{"compound": "Sb6 supported on trimethylsilylated α-cristobalite SiO2(101) with OSiMe3 and OH surface densities of 2.4 and 2.4 nm⁻², respectively", "system": "lowest-energy structure found, unreacted with the surface", "method": "r²SCAN+rVV10", "remark": "this method missed its lab check; an atom lies within the surface; may include a change of the surface itself; includes the cost of raising sunken adatoms to the surface", "binding energy per atom against isolated adatoms (positive if bound) [eV]": 2.08, "energy to detach one atom as an isolated adatom [eV]": 2.46}
{"compound": "hydroxylated anatase TiO2(001), with 4.7 terminal OH per nm²", "system": "C atom (in C7H18NSi, which has no bond to the surface; bonded to 3 H and Si; C-Si 1.86 Å) of reacted trimethyl(pyrrolidino)silane (turned into C7H18NSi (with H from the slab, with no bond to the surface)), coverage 0.78 per nm²", "method": "r²SCAN ΔSCF on r²SCAN+rVV10 geometries", "remark": "its lab check passed, but had no case like this; the real surface's full reconstruction is left out; other products may be lower", "core-level C 1s binding energy (from the vacuum level of the adsorbate-free surface, calibrated to one measured line) [eV]": 291.03}
{"compound": "zinc-blende SiC", "system": "complex of a nitrogen dopant on a carbon site and a boron dopant on a carbon site, 3C polytype, charge +1, spin 1/2, about Cs symmetry, nucleus: C with 4 Si at 1.89 to 1.90 Å, 3.07 Å from the atom with the most spin, mean of 2 alike", "method": "r²SCAN on HSE06 geometries", "remark": "in a test radical the isotropic part was over 25% off the all-electron value", "isotropic ¹³C hyperfine coupling a [MHz]": 21.4, "axial ¹³C hyperfine coupling b (A∥ = a + 2b) [MHz]": 8.76}
{"compound": "a free-standing (111) film of 2 cation layers cut from polar orthorhombic (Pca21) HfO2", "system": "polar axis c, with 4 × (O replaced by 2 F) on each face per 45 Å² cell", "method": "one-shot HSE06 on r²SCAN+rVV10 orbitals and geometries", "remark": "this method missed its lab check; it may have no barrier to the lower form; only metastable; the k-mesh can miss a band edge", "ionisation energy (from the bulk band edge, polarization's positive face) [eV]": 10.57, "ionisation energy (from the bulk band edge, polarization's negative face) [eV]": 10.99}